{"compound": "Ag2Ga2S3Te", "space_group": "C2, monoclinic", "system": "+0.75% biaxial strain in the (010) plane", "method": "DFT (PBEsol)", "lowest optical phonon at the zone centre (negative if imaginary) [cm⁻¹]": 23.52}
{"compound": "Rb3ReO4", "space_group": "I-42m, tetragonal", "system": "on the lattice of Cs3ReO4", "method": "r2SCAN meta-GGA", "static dielectric constant": 14.8}